Simulation summary

## Mg2Te3Zn (Cc)
G0W0 with spin-orbit coupling results
calculated band gap: 3.28 eV

## O4Sr2V (I4/mmm)
r²SCANh results
calculated band gap: 1.71 eV

## NaNbO2 (P6_3/mmc)
HSE06 results
calculated band gap: 2.30 eV

## beta-OPPrZn
HSE06 results
remark: 4f levels left out
calculated band gap: 2.01 eV

## C2CuLiO10Sr4 (I-42m)
HSE06 results
calculated band gap: 2.80 eV

## Ca3In4Y (P4/mmm)
r2SCAN results
calculated band gap: 0.00 eV

## GeSe2 (germanium diselenide) (Fdd2)
HSE06 results
calculated band gap: 2.48 eV
observed: GeSe2 (amorphous): optical gap = 2.2 eV (optical absorption)

## Cl6InV2 (P-31m)
HSE06 results
calculated band gap: 0.71 eV

## ilmenite-type zinc metagermanate (R-3)
DD-r²SCANH with spin-orbit coupling results
calculated band gap: 5.61 eV

## AlAs2Li3Mo2O14 (P-1)
HSE06 results
calculated band gap: 4.49 eV

## Ga4Sb2SeSi (I-42m)
r²SCAN+rVV10 results
calculated band gap: 0.47 eV

## La2Ga2Pb3 (C2/m)
r2SCAN results
calculated band gap: 0.00 eV